Computed values

Pb2SnS3 in Amm2 was studied in r2SCAN+rVV10, where its volume equals 25.2 Å³ per atom.
LiMgLa2Co2Si4 in No. 21 was studied in PBEsol, where its volume equals 17.1 Å³ per atom.
Cd2Zn3Se3Te2 in No. 160 was studied in Stillinger-Weber (force field), where its volume equals 26.8 Å³ per atom.
Within PBEsol, AmAs in No. 166 (remark: not the ground state) is found to have a volume of 24.6 Å³ per atom.